DFT results

| Compound | Space group | Method | Cell volume per atom [A^3/atom] |
|---|---|---|---|
| Rh₃Ni₄ | I4/mmm, no. 139 | PBEsol | 11.9 |
| Ba3La2Y2O9 | R3 | PBEsol | 18.0 |